DFT results

crystal	symmetry	case	functional	remark	theoretical band gap [eV]	observed
Al2Ga2PAs2Sb	P1	-	GW (G₀W₀@r2SCAN)	-	1.7	-
Zr6CuTe2	P-62m	-	r2SCAN meta-GGA	-	0.0	-
CoCu6Al	R-3m	(11-20) surface, 10.1 Å film	HISS	-	0.0	-
Hf₂In₃Zr	-	film with its surfaces parallel to the (010) planes, approximately 13 Å in thickness, {110}-oriented in the parent tetragonal frame, tin in place of the outermost indium	HSEsol+SOC	-	0.0	-
Pb₈S₅SeTe₂	Fmm2, orthorhombic	-	HSE06 hybrid DFT	doubtful: the cell's symmetry or starting geometry may have kept it from a lower structure	1.0	-
AgAuCaSr	-	film with its surfaces parallel to the (110) planes, thickness ≈ 8 Å	HSE06 hybrid DFT	-	0.0	-
kotulskite (PdTe)	P63/mmc	(11-20) surface, 6.2 Å film	HSE06 hybrid DFT	-	0.0	bulk PdTe (NiAs type, P63/mmc): band gap = 0 eV (a metal, no gap)
AgCaSr	C2/m, monoclinic	-	HISS	-	0.0	-
Ge₄S₂SnTe₃	R3m, rhombohedral	(11-20) face, t_film = 8.1 Å	HSE06 hybrid DFT	-	1.3	-
Ag₇Pd₂	P-31m, trigonal	(0001) face, t_film = 6.9 Å	HSE06 hybrid DFT	-	0.0	-
C₃Cr₂Ti₂	C2/m, monoclinic	(001) face, t_film = 9.6 Å	r2SCAN meta-GGA	doubtful	0.0	-
IrPt₂Sn₄	R-3m, rhombohedral	(10-11) face, t_film = 10.9 Å	r2SCAN meta-GGA	-	0.0	-
C₄NbTa₂V	R-3m, rhombohedral	-	HSE12	-	0.0	-
LaInOSe2	P4/nmm	(100) surface, 4.1 Å film	HSE06 hybrid DFT	-	2.7	-
Fr2Te3	Cmc21	-	HSE06 hybrid DFT	-	1.3	-
CuGe₂PdSr	I-4m2, tetragonal	(100) face, t_film = 6.5 Å	HSE12	-	0.0	-